First-principles data

Compound & Space group & Theory & Energy above hull [meV/atom] & Cohesive energy [eV/atom] & Density [g/cm³] & Formation energy with spin-orbit coupling [eV/atom] \\
\hline
PbAlRuO6 & P-31c & DFT (r2SCAN) & 15 & 4.96 & 7.16 & -1.624 \\